Compound	Symmetry	System	measured	Functional	Remark	Result
tetragonal Ca2GaBi4	I4/mmm	neutral Ca vacancy, 28-atom supercell	-	HSE06	-	density of states N(E) averaged over approximately E_F ± 0.4 eV 0.396 states/eV per atom
h-YInO3	-	substitutional Si on the In site, 1 in every 6 substituted	-	r²SCAN	-	unit-cell parameter a 6.226 Å; unit-cell edge length c 12.18 Å; ⟨d_NN⟩ (dopant site, 5-fold coordination) 1.771 Å; change in average atomic volume -2.746 %
tetragonal Rb3Cd2Cl7	I4/mmm	-	-	vdW-DF3-opt1	-	computed lowest direct bandgap 2.810 eV
Pd2NiAu3Sn6	C2/m	-	-	MACE-MPA-0 (machine-learned potential)	-	lowest ω_opt(Γ) (< 0 if imaginary) 32.25 cm⁻¹
monoclinic TiHf2NbC4	P2/m	neutral Hf-on-Nb antisite defect, 32-atom host supercell, chemical potentials taken from the elemental phases	-	HSE06	doubtful: it includes the strain energy of another functional's geometry	defect formation energy -0.5 eV
FeIr7	I4/mmm	Pt substituting for Fe, 1 in 4	-	rMS-RPBEl	doubtful: it includes the strain energy of another functional's geometry	energy of substitution 0.8 eV
orthorhombic Rb2PtTe2	Immm	(100) surface, 8.0 Å thick film	-	HSE06	-	computed E_g 0.0 eV
cubic HfIrCoAl	F-43m	-	-	PBEsol	-	density of states N(E) averaged over approximately E_F ± 0.4 eV 0.461 states/eV per atom; spin polarization near E_F 21.39 %; maximum local spin moment 0.923 Bohr magnetons
rhombohedral AgInSe2	R-3m	-	AgInSe2 (I-42d): band gap 1.18 eV	HSE06	-	computed largest energy gap near the Fermi level 0.222 eV; computed HOMO-LUMO gap 0.222 eV
ScAgAs2	-	(101) film, ≈11-Å-thick layer, indices in the ordered crystal's lattice basis	-	LDA	-	work function Φ 3.8 eV
tetragonal ZrPt5As	P4/mmm	-	-	vdW-DF3-opt2	-	density of states N(E) averaged over approximately E_F ± 0.4 eV 0.425 states/eV per atom
tetragonal Zr5Fe4Rh	P4/mmm	(101) surface, 6.2 Å thick film	-	r²SCAN	doubtful: it includes the strain energy of another functional's geometry	E_surf 2.2 J m⁻²
Ag4In	R-3m	-	-	PBEsol	doubtful	density of states N(E) averaged over approximately E_F ± 0.2 eV 0.319 states/eV per atom
monoclinic Sc4HfTi3Ir6	Cm	-	-	PET-MAD-S 1.6 (machine-learned potential)	-	formation energy per atom -1.0 eV/atom
hexagonal Cu12InGaSn2	P-6m2	-	-	r2SCAN+D3(BJ)	-	density of states N(E) averaged over approximately E_F ± 0.4 eV 0.280 states/eV per atom
Ta5Nb2C7	R-3m	B substituting for C (site 2 of 4), 14.3% B	-	rev-vdW-DF2	-	density of states N(E) averaged over approximately E_F ± 0.4 eV 0.332 states/eV per atom
monoclinic Pb6Cd2SeTe7	Pm	-	-	LDA	-	computed largest energy gap near the Fermi level 0.453 eV; computed HOMO-LUMO gap 0.453 eV
monoclinic Ga2AlAs2Sb	Pm	neutral As vacancy (site 4 of 4), 24-atom supercell	-	PBEsol+D3	doubtful	net μ_spin per cell 0.027 Bohr magnetons; maximum local spin moment 0.002 Bohr magnetons
orthorhombic Si3C2Ge	C222	neutral Si vacancy (next to 3 C and 1 Ge), 24-atom host supercell, chemical potentials taken from the elemental phases	-	PET-MAD-S 1.6 (machine-learned potential)	doubtful: a label or description may not fit the structure that was computed	defect formation energy 1.5 eV
rhombohedral Co2Pt3Ni2	R3m	-	-	PET-OMat-S (machine-learned potential)	-	formation energy per atom 0.0 eV/atom
tetragonal Mg3RhCu2	P4/mmm	-	-	PET-OMAD-S (machine-learned potential)	-	lowest ω_opt(Γ) (< 0 if imaginary) 106.7 cm⁻¹
hexagonal Sc3RhAl3Sn2	P-62m	(10-10) surface, 18.0 Å thick film	-	r2SCAN-L	-	work function Φ 3.7 eV
monoclinic Sr2Ru3O8	C2/m	(110) surface, 5.4 Å thick film	-	MACE-MPA-0 (machine-learned potential)	-	E_surf 0.8 J m⁻²
CrIr2Rh	I-4m2	(100) surface, 5.6 Å film	-	r2SCAN+rVV10	doubtful: it includes the strain energy of another functional's geometry	E_surf 3.2 J m⁻²
tetragonal TiV	P4/nmm	substitutional Hf on the Ti site, 1 in every 16 substituted	-	r2SCAN+SOC	-	energy of substitution 0.1 eV
orthorhombic NaCN4H3O	Pmma	-	-	HSE06+D3	-	computed lowest direct bandgap 6.266 eV
Sr3MoO6	R-3	neutral Sr interstitial, 40-atom cell, from the pure elements	-	HSE06	-	defect formation energy 0.2 eV
monoclinic Ti3Te4	C2/m	(110) surface, 10.7 Å thick film	-	LDA	-	density of states N(E) averaged over approximately E_F ± 0.2 eV 0.929 states/eV per atom
Ta3WSe8	-	neutral Se vacancy (site 3 of 4) in a sheet, 36-atom supercell	-	r²SCAN	-	z_max − z_min of the atomic positions 3.654 Å; average outward relaxation of the first-neighbor shell around the defect -0.139 Å; maximum host-atom displacement Δr_max 0.270 Å
JBW-type SiO2	-	neutral Si vacancy (site 1 of 2), 36-atom supercell	-	PBEsol+D3	-	net μ_spin per cell 4 Bohr magnetons; maximum local spin moment 0.923 Bohr magnetons
La2Co2GeSi	P4mm	As substituting for Ge, 1 in 4	-	SOGGA	doubtful: the average over energy may be far from the value at the Fermi level itself, and can even change the other way	density of states N(E) averaged over approximately E_F ± 0.4 eV 0.722 states/eV per atom; spin polarization near E_F 13.46 %
monoclinic MgZn4S3Te2	Cm	neutral Cu interstitial defect, 30-atom supercell	-	r²SCAN	doubtful: the moment doesn't fit the electron count, so bands are partly filled on this k-mesh	net μ_spin per cell 0.875 Bohr magnetons; maximum local spin moment 0.078 Bohr magnetons